DFT results

Within HSE06@PBE, the (100) surface plane of Ga₂Te₅ (digallium pentatelluride) (I4/m, tetragonal) (11.8 Å slab) is found to have an EA of 4.18 eV.
a BCT-zinc monoxide(100) slab (8.3 Å slab) was studied in DFT-LDA, where its EA equals 4.73 eV. Measurements on ZnO (P63mc) find an electron affinity of 4.3 eV (quoted as conduction band energy).
a TlSe-type thallium indium sulfide(100) slab (7.7 Å slab) was studied in DFT (PBEsol), where its EA equals 4.69 eV.
Within r2SCAN meta-GGA, a cubic dimagnesium silicide(110) slab (6.7 Å slab) is found to have an EA of 4.02 eV.